Simulation summary

TaNbCu₂Si₄ (space group P4mm) was studied in WC, where its formation energy equals -0.46 eV per atom.
Within DFT (r2SCAN), NaLaHf₂O₆ (space group R3) is found to have a static dielectric constant of 46.2.